DFT results

Task: estimate the r²SCAN+SOC result for Al₂C (P6₃/mmc).
Answer: formation energy -0.11 eV/atom

Task: estimate the PBEsol result for Si4GeSn3 (P2).
Answer: formation energy 0.13 eV/atom